Computed values

When Mn diffusion along the Σ7 (111) twist grain boundary in fcc Cu is calculated with r²SCAN (remark: this method missed its lab check), the activation energy for migration of the Mn–vacancy pair on Cu sites along [3-2-1] is 1.32 eV and the activation energy for migration of the Mn–vacancy pair on Cu sites along [14-5] is 1.32 eV.